(110) full-Heusler CrCo$_{2}$Ge surface | r2SCAN meta-GGA | r2SCAN molecular adsorption energy of NH$_{3}$ -1.10 eV